Calculated properties

* GaBNAs (Amm2, no. 38): AK13 orientationally averaged electronic relative permittivity εr,∞ 6.081, orientationally averaged refractive index in the long-wavelength limit 2.466